DFT results

4H-SiC with SiO2 films on its polar faces (model 3), Si atom (bonded to 4 C at 1.85 to 1.90 Å; 1.8 Å from the defect's centre; 1.3 Å into the 4H-SiC from the interface at the C face (000-1) of 4H-SiC) at a C dangling bond (backed by three Si) (charge 0; spin moment 1 μB; 0.9 Å into the 4H-SiC from the interface at the C face (000-1) of 4H-SiC) in a stack
functional: hybrid DFT (HSE06)
remark: one small model of the interface
ground-state IAO charge of Si: 1.06 e